Computed values

According to HSE06@PBE, Mg5Zn3O8 (P-1) has a computed widest band gap in the vicinity of the Fermi level of 4.143 eV and a computed HOMO-LUMO gap of 4.143 eV.
At the GFN1-xTB (tight binding) level, Ge5Si3 (P3m1) shows a computed widest band gap in the vicinity of the Fermi level of 0.212 eV and a computed HOMO-LUMO gap of 0.212 eV.
At the HSEsol level, Mg3Cd3SeTe5 (P3m1, No. 156) shows a computed widest band gap in the vicinity of the Fermi level of 1.826 eV and a computed HOMO-LUMO gap of 1.826 eV.
At the HSE03 level, ordered CdS0.5Se0.5 (Pmn2_1, No. 31) shows a computed widest band gap in the vicinity of the Fermi level of 1.724 eV and a computed HOMO-LUMO gap of 1.724 eV.
According to SCAN, ordered Ga0.4Al0.6Sb (Imm2, No. 44) has a computed widest band gap in the vicinity of the Fermi level of 0.933 eV and a computed HOMO-LUMO gap of 0.933 eV.
At the hybrid DFT (HSE06) level, Ga substituting for Mg (site 2 of 2) in Mg2B2O5 (P-1) (12.5% Ga) shows a computed widest band gap in the vicinity of the Fermi level of 4.328 eV and a computed HOMO-LUMO gap of 0.000 eV.
Measurements on undoped HfO2 (phase not stated) find a band gap of 5.8 eV. According to PBE0@PBE, a neutral vacant O site (VO) in tetragonal HfO2 (24-atom supercell) has a computed widest band gap in the vicinity of the Fermi level of 3.596 eV and a computed HOMO-LUMO gap of 3.029 eV.
Experimentally, unstrained SrTiO3 (perovskite) has a band gap of 3.2 eV (indirect, approximate). At the hybrid DFT (HSE06) level, SrTiO3 (P4/mmm, No. 123) (at a (001) biaxial strain of +1.5%) shows a computed widest band gap in the vicinity of the Fermi level of 3.271 eV and a computed HOMO-LUMO gap of 3.271 eV.